Simulation summary

InGaZnO<sub>4</sub> (amorphous, quench rate = 270 K/ps), In atom (bonded to 5 O; 2.67 Å from the defect) at an O vacancy holding one H (charge +1; as H on metal; the missing O was bonded to 2 In and 1 Ga; nearest metals Ga at 1.5 Å, In at 2.2 Å, In at 2.7 Å, Ga at 3.5 Å and Ga at 3.6 Å)
functional: r2SCAN
remark: such values missed their lab check, which had only other elements; a learned potential made the glass
nuclear quadrupole interaction constant C_Q(¹¹⁵In): 172 MHz
asymmetry η<sub>Q</sub> of the quadrupole coupling tensor: 0.81

amorphous multicomponent oxide with In, Ga and Zn cations in a mole ratio of 2:1:1, In atom (bonded to 6 O at 2.09 to 2.53 Å), quenched, defect-free, sample ID 6
functional: r²SCAN with semicore states
remark: such values missed their lab check, which had only other elements; a learned potential made the glass; the sign means little, as η is near 1
nuclear quadrupole interaction constant C_Q(¹¹⁵In): -229 MHz